LDA predicts that rhombohedral ordered ZrW<sub>0.5</sub>Mo<sub>1.5</sub> (No. 166) has a density of states within about 0.4 eV of the Fermi energy of 0.618 states/eV per atom.
r2SCAN gives Se substituting for Ag (5-fold site) in Ag6SiSO8 (I41/amd) (1 in 12) an a-axis lattice constant of 6.936 Å, a unit cell dimension c of 18.18 Å, a mean dopant–neighbour distance over the 2 closest atoms of 2.112 Å and a relative change in volume per atom of 0.756 %.